When the etch step (*N)2(*NH)Si(NH2) + HF(g) → (*N)(*NH)SiF(NH2) + *NH (HF breaking the Si-N back bond (to *N)) on β-phase Si₃N₄(0001) with mixed surface termination, 6.0 NH₂ plus 6.0 NH per nm² (surface area of 1.50 nm² per cell) is calculated with transition-state theory on RPBE//r²SCAN+rVV10 (remark: r2SCAN+rVV10 missed its lab check on barriers; a higher saddle may lie on the way), the lg(r/s⁻¹) per free surface site at 250 °C, starting from the gas at a pressure of 1 Torr is -15.5, the lg(r/s⁻¹) per free surface site at 600 °C, starting from the gas at a pressure of 1 Torr is -8.3, the log10 of the surface reaction rate constant in s⁻¹ at 25 °C, from the adsorbed state is -26.7, the log10 of the surface reaction rate constant in s⁻¹ at 250 °C, from the adsorbed state is -9.9 and the log10 of the surface reaction rate constant in s⁻¹ at 600 °C, from the adsorbed state is -0.9. When the encounter complex of Ni(CO)₃ and CH₃CH₂I en route to the oxidative-addition product Ni(C₂H₅)I(CO)₃ in the gas phase (spin multiplicity 1) is calculated with PBE0-D3(BJ)//ωB97X-D3(BJ) (ωB97X-V for some structures) (remark: not checked against measurements), the H_rel (298 K, separated reactants as zero) is -48.9 kJ/mol. When the reaction O-H* + HfCl4 → O-HfCl3* + HCl on a-InGaZnO₄ (6.9 OH/nm²) (1.16 nm² supercell, gas pressure 10 Pa) is calculated with transition-state theory on r²SCAN+rVV10 (remark: this method missed its lab check on sticking probabilities; includes a rearrangement of the surface; one patch of a glass that a learned potential made; the adsorbed molecule has a nearly broken bond; the slab has a lower form), the lg(r_net / s⁻¹) per site, competing pathways excluded, T = 150 °C is -4.7, the lg(r_net / s⁻¹) per site, competing pathways excluded, T = 250 °C is -1.0, the lg(r_net / s⁻¹) per site, competing pathways excluded, T = 350 °C is 1.3 and the lg(r_net / s⁻¹) per site, competing pathways excluded, T = 450 °C is 2.9. We ran PBE0-D3(BJ)//ωB97X-D3(BJ) on the gas-phase ion-pair formation e⁻ + RuOCl4 → RuCl4⁺ + O⁻ + e⁻ (remark: not checked against measurements) and found that its 0 K thermochemical threshold energy is 11.21 eV. When the band of the antisymmetric N-C stretch of CH3 bonded to N (mixed with the rock of CH3 bonded to N; skeletal bend at HfH bonded to five C, N and O; one mode per cell) at the reacting site after the step O-Hf(C5H5)(NMe2)2* → O-HfH(C5H5)(NMe2)* + MeN=CH2 (earlier: HfCp(NMe2)3 binds at O-H and loses NMe2 as HNMe2) on OH-terminated α-cristobalite SiO₂(101) with 4.9 single Si-OH groups per nm² (in-plane cell area of 1.6 nm²) is calculated with rev-vdW-DF2 (remark: the product may have lower forms), the d_avg of the bonds involved in the stretching mode is 1.455 Å. When the reaction CH2CHCHCHO* + O* → CH2CHCHCO* + OH* on Rh(111) is calculated with optB88-vdW//rev-vdW-DF2 (remark: not checked against measurements), the reaction energy with each species adsorbed separately is 0.04 eV. When the reaction [C5H4N]* + Ru(EtCp)2 → EtCp* + [C5H4N]Ru(EtCp)* (Ru(EtCp)2 = bis(ethylcyclopentadienyl)ruthenium) at a full inhibitor layer of pyridine (bound by pyridine → C5H4N* + ½ H2; 4.5 per nm²) on bare TiN(100) (1.78 nm² cell) is calculated with rev-vdW-DF2//r²SCAN+rVV10 (remark: not checked against measurements; from a constrained structure, not a true saddle), the apparent barrier (transition state vs. separated reactants) is 8.01 eV and the activation barrier from the adsorbed state is 8.61 eV. When the gas-phase dissociative ionization e⁻ + ZrCpCl → ZrCl⁺ + Cp + 2 e⁻ is calculated with r²SCAN-D4//ωB97X-D3(BJ) (remark: not checked against measurements), the 0 K thermochemical threshold energy is 11.42 eV. We ran ωB97X-D3(BJ) on the product complex of the gas-phase ligand exchange Rh(hfac)(CO)2 + Al(CH3)3 → Rh(CH3)(CO)2 + Al(hfac)(CH3)2 (singlet; hfac: hexafluoroacetylacetonate) and found that its length of the Rh–O bond that is cleaved in the reaction is 3.24 Å, its Mayer bond order of the reaction's scissile Rh–O bond is 0.00, its length of the Al–C bond that is cleaved in the reaction is 2.40 Å, its Mayer bond order of the reaction's scissile Al–C bond is 0.33, its r_Rh–C (bond formed during the reaction) is 2.12 Å and its Mayer bond order of the Rh–C bond formed in the reaction is 0.73. We ran rev-vdW-DF2 on Mo((CH₃)₃CN)(N(CH₃)₂)* → Mo(N(CH₃)₂)* + (CH₃)₃CN* on the Mo(111) surface (remark: this method puts whole depositions too far uphill) and found that its reaction energy with each species adsorbed separately is 0.45 eV. When a free-standing (100)-cut slab of CaF₂-type CeO₂ (Fm-3m) containing 6 cation planes (each surface carrying 1 added H₂O per 29 Å²) is calculated with HSE06 on r²SCAN+rVV10 geometries (remark: not checked against measurements; sensitive to the arrangement of H; the k-mesh can miss a band edge), the two-surface average ionization energy (IE) is 7.33 eV, the E_vac − E_CBM averaged over both faces is 3.85 eV and the computed E_g (counting any surface states) is 3.48 eV. When the Cr interstitial in InAl₇N₈ (indium aluminum nitride) [Cm] (ordered alloy) is calculated with DD-RSH-CAM (remark: a lower state may be missing; a further charge may be stable; this method missed its lab check), the upper limit of the stable charge-state range is 3 e and the minimum stable charge q_min is 0.00 e.